DFT results

PBEsol run on Ir3 Mg1 V2 (P4/mmm), on the lattice of V2Ir3Al finished: ρλ along the c-axis = 10.61 10⁻¹⁶ Ω m²
r²SCAN run on InGaS2Se (Cm), +2.25% biaxial strain in the (001) plane, other dimensions held finished: total energy per atom referenced to zero strain = 6.047 meV per atom, direction-averaged in-plane stress σip (positive for tension) = 1.621 GPa
HSE12 run on ordered KAuSe0.75S0.25 (Pm) finished: calculated Eg = 3.2 eV
HSE06 run on RhPS (P213) finished: formation energy = -1.0 eV/atom
PET-MAD-S 1.6 (machine-learned potential) run on Ba1 Ca1 O6 Ra1 Se1 (F-43m) finished: Voigt–Reuss–Hill shear modulus = 81.21 GPa, Hill Young's modulus EH = 198.2 GPa, single-crystal elastic constant C11 = 229.3 GPa, single-crystal elastic constant C12 = 62.25 GPa, single-crystal elastic constant C44 = 79.71 GPa, Poisson's ratio (Hill) = 0.220
r²SCAN run on Ba1 Mn1 O2 (Cmcm) finished: volume = 17 A^3/atom
PET-OMat-S (machine-learned potential) run on Na1 Rh1 Se2 (P-3m1) finished: lowest optical-branch frequency at the BZ center (negative for an imaginary mode) = 110.6 1/cm, average κL at 300 K = 6.630 W/mK, lattice thermal conductivity κ⊥ (normal to c) at 300 K = 9.114 W/mK, phonon thermal conductivity along the c-axis at 300 K = 1.663 W/mK, isotopically pure lattice thermal conductivity κ_pure at 300 K, averaged over x, y and z = 6.758 W/mK
mBEEF run on Ca1 Cr4 Mn1 Se8 (F-43m) finished: maximum site-projected spin moment = 4.422 μB